First-principles data

## Ca₃N₂ [C2/m]
DD-RSH-CAM results
calculated Eg^dir − Eg (DD-RSH-CAM): 0.16 eV

## Ba₂Si(BF₄)₂F₆ [P1]
DD-RSH-CAM with spin-orbit coupling results
calculated Eg^dir − Eg (DD-RSH-CAM): 0.00 eV

## LiSrP [P6₃/mmc]
DD-RSH-CAM with spin-orbit coupling results
calculated Eg^dir − Eg (DD-RSH-CAM): 0.07 eV

## AsSe₂ [P2₁]
DD-RSH-CAM with spin-orbit coupling results
calculated Eg^dir − Eg (DD-RSH-CAM): 0.05 eV